Calculated properties

With harmonic transition-state theory on r2SCAN+rVV10//rev-vdW-DF2, we obtain for the reaction Ru(cyclo[C(CH(CH2)(CH3))CHCHC(CH3)CHCH])* → Ru* + cyclo[C(CH(CH2)(CH3))CHCHC(CH3)CHCH]* on Ru(10-15) (remark: the same calculation in rev-vdW-DF2 missed its lab check on barriers; the barrier may be far too high, as the path may not begin at the reactant's lowest pose) a log₁₀ of the forward rate constant k_f (s⁻¹) at 200 °C of 3.5, a log₁₀ of the forward rate constant k_f (s⁻¹) at 300 °C of 5.2, a log₁₀ of the forward rate constant k_f (s⁻¹) at 400 °C of 6.5 and a log10(k_rev/s⁻¹) at 300 °C, per site at unit coverages of 6.7. With harmonic transition-state theory on optB88-vdW//rev-vdW-DF2, we obtain for the surface step MoF6* + Al* → MoF5* + AlF* on the (111) face of molybdenum (remark: the same calculation in rev-vdW-DF2 missed its lab check on barriers; further bonds break past the saddle) a log10 of the forward rate constant in site⁻¹ s⁻¹ at 200 °C and unit coverages of 4.4, a log10 of the forward rate constant in site⁻¹ s⁻¹ at 300 °C and unit coverages of 5.6, a log10 of the forward rate constant in site⁻¹ s⁻¹ at 400 °C and unit coverages of 6.4 and a log10(k_rev/s⁻¹) at 300 °C, per site at unit coverages of -12.9. With harmonic transition-state theory on optB88-vdW//rev-vdW-DF2, we obtain for C–F bond cleavage in chemisorbed CF, leaving C and F adatoms on Rh(211) (remark: the same calculation in rev-vdW-DF2 missed its lab check on barriers) a log₁₀ of the forward rate constant k_f (s⁻¹) at 200 °C of 5.7, a log₁₀ of the forward rate constant k_f (s⁻¹) at 300 °C of 7.0, a log₁₀ of the forward rate constant k_f (s⁻¹) at 400 °C of 8.0 and a log10(k_rev/s⁻¹) at 300 °C, per site at unit coverages of 1.5. Calculations on NH3(a) + I(a) → NH2(a) + HI(a) on tetragonal MoSi2(112) (Si-terminated) with harmonic transition-state theory on RPBE//rev-vdW-DF2 (remark: a lower minimum lies just before the saddle) yield a log10 of the forward rate constant in site⁻¹ s⁻¹ at 200 °C and unit coverages of 1.7, a log10 of the forward rate constant in site⁻¹ s⁻¹ at 300 °C and unit coverages of 3.8 and a log10 of the forward rate constant in site⁻¹ s⁻¹ at 400 °C and unit coverages of 5.2. With harmonic transition-state theory on r2SCAN+rVV10//rev-vdW-DF2, we obtain for CH3 transfer from adsorbed Si(CH3)(OC(CF3)(CHC(CF3)(O))) to the Ir(111) surface leaving adsorbed SiOC(CF3)(CHC(CF3)(O)) (remark: the same calculation in rev-vdW-DF2 missed its lab check on barriers) a log₁₀ of the forward rate constant k_f (s⁻¹) at 200 °C of -0.1, a log₁₀ of the forward rate constant k_f (s⁻¹) at 300 °C of 2.3, a log₁₀ of the forward rate constant k_f (s⁻¹) at 400 °C of 4.0 and a log10(k_rev/s⁻¹) at 300 °C, per site at unit coverages of 7.7. Calculations on the reaction CH3C(CH2)CH3* → CH3C(CH2)CH2* + H* on Cu(111) with harmonic transition-state theory on rev-vdW-DF2 (remark: this method missed its lab check on barriers) yield a log₁₀ of the forward rate constant k_f (s⁻¹) at 200 °C of 2.3, a log₁₀ of the forward rate constant k_f (s⁻¹) at 300 °C of 4.1, a log₁₀ of the forward rate constant k_f (s⁻¹) at 400 °C of 5.3, a log10(k_rev/s⁻¹) at 300 °C, per site at unit coverages of 8.0 and a log₁₀ of the surface reaction probability per collision from the gas phase at 300 °C of -7.6. Calculations on the dissociation of adsorbed Ni(CH3N(CH3)CH2CHN(CH3)CH3) into adsorbed Ni and adsorbed CH3N(CH3)CH2CHN(CH3)CH3 on Al/Ni-terminated NiAl(110) with harmonic transition-state theory on r2SCAN+rVV10//rev-vdW-DF2 (remark: the same calculation in rev-vdW-DF2 missed its lab check on barriers; the saddle has no imaginary mode on a rigid slab; DFT didn't follow the whole path) yield a log₁₀ of the forward rate constant k_f (s⁻¹) at 200 °C of -1.7, a log₁₀ of the forward rate constant k_f (s⁻¹) at 300 °C of 0.7, a log₁₀ of the forward rate constant k_f (s⁻¹) at 400 °C of 2.4 and a log10(k_rev/s⁻¹) at 300 °C, per site at unit coverages of 6.1.